Calculated properties

When monoclinic Au8Ga2Sn (space group No. 12) is calculated with r²SCAN, the E_form is -0.05 eV atom⁻¹.

We ran r²SCAN on orthorhombic MgZrCo (space group No. 63) and found that its E_form is -0.13 eV atom⁻¹.

We ran r2SCAN+rVV10 on rhombohedral RbNa2ScI6 (space group No. 146) and found that its E_form is -1.46 eV atom⁻¹.

We ran r²SCAN on tetragonal VCr2 (space group No. 139) and found that its E_form is 0.03 eV atom⁻¹.

We ran r²SCAN on tetragonal Y4IrAg3 (space group No. 123) and found that its E_form is -0.47 eV atom⁻¹.

We ran r²SCAN on Ni6S5 (space group Cmc21) and found that its E_form is -0.40 eV atom⁻¹. Experiment gives Ni6S5 (phase not stated) a formation enthalpy of -105.6 kcal/mol, or -0.4163 eV/atom (298 K).

We ran r²SCAN on Rb4PtSi2O7 (space group P-1) and found that its E_form is -2.22 eV atom⁻¹.

We ran r2SCAN+rVV10 on TlAcCl4 (space group Pnma) and found that its E_form is -2.40 eV atom⁻¹.